Computed values

crystal  space group  case  theory  remark  volume [Å³ per atom]
Mn$_3$Al$_2$B$_2$  Cmmm  spin polarisation off  DFT (r2SCAN)  -  10
NbW2MoS8  P3m1  +1.2% uniaxial strain along [1-100]  GFN1-xTB (tight binding)  doubtful: it relaxed to a cell whose proportions differ from the given one's by over 8%  17
Ta2TiMoSi4  Pmm2  -0.5% uniaxial strain along [010]  SevenNet-l3i5 (machine-learned potential)  -  16
Nb$_2$NiBi  P2$_1$/m  -  r²SCAN+SOC  -  18